According to PBE0-D3(BJ)//ωB97X-D3(BJ), the gas-phase dissociative ionization e⁻ + VOBr → VO + Br⁺ + 2 e⁻ (remark: not checked against measurements) has a 0 K thermochemical limit for the reaction of 15.45 eV.

According to ωB97M-V//PBE0-D3(BJ), the gas-phase reaction HfI(NMe2)3 → Hf(NMe2)3 + I (remark: not checked against measurements) has a DH_298 (bond dissociation enthalpy) of 399.7 kJ/mol, a Gibbs free energy of reaction at 298 K and 1 bar of 358 kJ/mol, a Gibbs free energy of reaction at 500 K and 1 bar of 328 kJ/mol and a Gibbs free energy of reaction at 700 K and 1 bar of 298 kJ/mol.

At the transition-state theory on HSE06-D3(BJ)//r²SCAN+rVV10 level, the etch step (*O)SiF3 + HF(g) → *OH + SiF4(g) (HF breaking the last Si-O back bond; once the site has reacted with 2 HF) on amorphous SiO2 with 4.1 OH per nm² (at a site where one Si atom starts bonded to F at 1.56, F at 1.57, F at 1.57, O at 1.60 Å, 1.45 nm² cell) (remark: r2SCAN+rVV10 missed its lab check on barriers; a lower path may exist; one patch of a glass that a learned potential made; one site of one small amorphous model; the surface is metastable, as it has a lower form) shows a log10 of the pseudo-first-order rate constant in s⁻¹ per free site, from the gas at 1 Torr and 25 °C of -11.4, a log10 of the pseudo-first-order rate constant in s⁻¹ per free site, from the gas at 1 Torr and 250 °C of -5.5, a log10 of the pseudo-first-order rate constant in s⁻¹ per free site, from the gas at 1 Torr and 600 °C of -2.3, a lg(k/s⁻¹) at 25 °C, reactant already adsorbed of -9.0, a lg(k/s⁻¹) at 250 °C, reactant already adsorbed of 0.1 and a lg(k/s⁻¹) at 600 °C, reactant already adsorbed of 5.0.

At the r²SCAN+rVV10 level, ZrO2:Al (Pca2₁, 12.5% cation-site substitution, 3.12% of O sites vacant for charge balance) (stress-free, one quasi-random Zr28Al4O62 cell, uniform polarization reversal with oxygen crossing the cation planes, through Pbcm) (remark: this method missed its lab check; the polar phase is strongly distorted; real films switch at far lower fields) shows an intrinsic Ec from the steepest slope of the path (forward) of 18.7 MV/cm and an intrinsic coercive field from the maximum slope of the switching path, backward of 14.1 MV/cm.